Simulation summary

LDA predicts that a sheet of WS2 (two layers, turned 180°, S over W) has an E_vac − E_VBM of 5.50 eV.